α-cristobalite SiO2(101) with 4.9 single silanols per nm², reaction La-O-H* + SiH3(NiPr2) → La-O-SiH3* + HNiPr2 (next cycle's ligand exchange; following O-H* + LaCp3 → O-La(C5H5)2* + CpH and then O-La(C5H5)2* + H2O → O-La(C5H5)(OH)* + CpH and then O-La(C5H5)(OH)* + H2O → O-La(OH)2* + CpH; the grafted La is bonded to two O and two OH of the surface), 1.63 nm² cell by RPBE//r²SCAN+rVV10 (remark: r2SCAN+rVV10 missed its lab check on barriers; the reference surface relaxed to a lower form; the saddle may be that of another motion; the starting fragment isn't quite the equation's) => activation barrier (largest energy increase from a minimum to a saddle) 0.21 eV, energy of the transition state with respect to the infinitely separated reactants 0.29 eV, reverse barrier from the adsorbed products 0.54 eV, overall activation energy (maximum energy increase from any state to any later state, including desorption) 0.29 eV
glassy Hf2Si2O5N2, reaction Hf-N + H2 → Hf-H + H-N of one molecule with one Hf-N bond, local environment of one typical 2.22 Å bond: 3 O and 4 N around the attacked Hf, 4 Hf around the leaving N, whose remaining bonds make 94°, 112° and 113° with that bond by r²SCAN on r²SCAN+rVV10 geometries (remark: barely checked against measurements; a learned potential made the glass; other bonds change too; probably about 0.2 eV too low, to judge by coupled cluster on molecules; the search is unsure in glasses with a metal; the attacked bond doesn't fully break) => Ea (from the molecule's lowest state next to the bond) 1.94 eV
OH-terminated amorphous Al2O3 (7.2 OH/nm²), reaction O-H* + InMe3 → O-InMe2* + CH4 (first ligand exchange), periodic surface cell, 1.11 nm² by HSE06-D3(BJ)//r²SCAN+rVV10 (remark: r2SCAN+rVV10 missed its lab check on barriers; one patch of a glass that a learned potential made) => activation energy with respect to the adsorbed reactant 0.61 eV, TS energy vs. separated reactants -0.68 eV, reverse barrier from the adsorbed products 1.88 eV
Si(110) with a single hydrogen atom chemisorbed on each first-layer silicon atom, etch step Br2(g) → Br (held as an anion, near the surface but with no covalent bond to it) + Br (on the site's own Si and its neighbour Si), with the surface's Si-Si (the named bond) parted (the first reaction of Br2 near the Si-Si chain bond of (*Si)(*SiH)SiBr2; once the site has reacted with 1 HBr), supercell cross-section 1.25 nm² by rev-vdW-DF2//r²SCAN+rVV10 (remark: r2SCAN+rVV10 missed its lab check on barriers; another bond may react more easily) => reaction barrier measured from the adsorbed initial state 0.47 eV, ETS (relative to separated reactants) 0.03 eV, reverse barrier 0.22 eV, effective barrier (largest energy rise from an earlier to a later state along the pathway) 0.47 eV
Ge(111) with a single hydrogen atom chemisorbed on each first-layer germanium atom, etch step (*Ge)GeHF2 + HCl(g) → *GeH + GeHClF2(g) (HCl breaking the last Ge-Ge back bond), supercell cross-section 1.25 nm² by r²SCAN+rVV10 (remark: this method missed its lab check on barriers) => reaction barrier measured from the adsorbed initial state 1.53 eV, ETS (relative to separated reactants) 1.25 eV, reverse barrier from the adsorbed products 1.45 eV
amorphous Si3N4 with 4.3 NH2 and 4.3 NH per nm², etch step (*N)3Si(NH2) + HCl(g) → (*N)2SiCl(NH2) + *NH (HCl breaking the Si-N back bond), at one SiN₄ unit with initial-state Si–N distances of 1.73, 1.73, 1.79 and 1.79 Å, lateral cell area 1.16 nm² by ωB97M-V//r²SCAN+rVV10 (remark: r2SCAN+rVV10 missed its lab check on barriers; a higher saddle may lie on the way; its edge-sharing tetrahedra may be unusually reactive; one patch of a glass that a learned potential made; one site of one small amorphous model; the saddle covers only a later part of the step; the surface is metastable, as it has a lower form) => reaction barrier with respect to the adsorbed reactant 1.67 eV, ETS relative to the separated reactants 0.41 eV
clean ZnO(10-10) (wurtzite), reaction MeOH → OMe* + H* (dissociative adsorption), periodic surface cell, 1.34 nm² by HSE06-D3(BJ)//r²SCAN+rVV10 (remark: r2SCAN+rVV10 missed its lab check on barriers) => activation energy with respect to the adsorbed reactant 0.61 eV, TS energy vs. separated reactants -0.74 eV, reverse barrier 0.22 eV
otherwise clean InAs(001)-β2(2×4), reaction PH3(g) + CH3* → PH2* + CH4(g) (exchange with a surface group; the molecule's H atom bonds to the surface group's C atom, and the rest of the molecule stays on the surface) at a surface In atom at the trench's edge, a neighbouring As bears H, 2.96 nm² cell by r²SCAN+rVV10 (remark: not checked against measurements) => activation energy with respect to the adsorbed reactant 1.16 eV, TS energy vs. separated reactants 0.44 eV, reverse barrier from the adsorbed products 1.21 eV